Calculated properties

Formula; Space group; System; Theory; Result
LiInO; P4/mmm, no. 123; (001) biaxial strain, ε = +1.5%; DFT (PBEsol); lowest zone-centre optic mode frequency (negative when imaginary) 69.54 cm^-1
Rb3Cl2Br; P-3m1, no. 164; -; DFT (PBE); "lowest zone-centre optic mode frequency (negative when imaginary) 59.11 cm^-1; mean electronic dielectric constant ε_∞ 2.657; n_avg (long-wavelength limit, mean over directions) 1.630; n_e − n_o -0.003"
ZrNF; F-43m, no. 216; -; DFT (PBEsol); "lowest zone-centre optic mode frequency (negative when imaginary) 258.6 cm^-1; mean electronic dielectric constant ε_∞ 6.832; n_avg (long-wavelength limit, mean over directions) 2.614; n_e − n_o 0.000"
GaInPAs; R3m, no. 160; -; DFT (r2SCAN); lowest zone-centre optic mode frequency (negative when imaginary) 63.26 cm^-1
ZnHgSeTe; P3m1, no. 156; (11-20) biaxial strain, ε = -1.5%; Stillinger-Weber (force field); lowest zone-centre optic mode frequency (negative when imaginary) 56.10 cm^-1
HgPt3; Pm-3m, no. 221; (111) biaxial strain, ε = -0.8%; DFT (LDA); lowest zone-centre optic mode frequency (negative when imaginary) 108.4 cm^-1
VTi2TaO8; Pmmm, no. 47; -; PET-OMat-S (machine-learned potential); lowest zone-centre optic mode frequency (negative when imaginary) -207.8 cm^-1
SnGaZn3Pt3; Amm2, no. 38; -; PET-OMAD-S (machine-learned potential); lowest zone-centre optic mode frequency (negative when imaginary) 29.34 cm^-1